Simulation summary

| formula | case | method | remark | electrostatic potential step (vacuum above minus below) [mV] |
|---|---|---|---|---|
| HfS2-supported HfSSe layer (S-Hf-Se upward) in AbC CaB registry | stacking listed bottom to top, anions in uppercase, layers strained to a common in-plane lattice constant | rev-vdW-DF2 | not checked against measurements | -4.1 |
| ZrS2-supported PtSSe layer (Se-Pt-S upward) in AbC CaB registry | stacking listed bottom to top, anions in uppercase, layers strained to a common in-plane lattice constant | rev-vdW-DF2 | not checked against measurements | -530.0 |